- LiMgAlF6 (P321): r2SCAN + spin-orbit coupling energy separation of the spin-split valence bands 15 meV, energy separation of the spin-split conduction bands 0.00 meV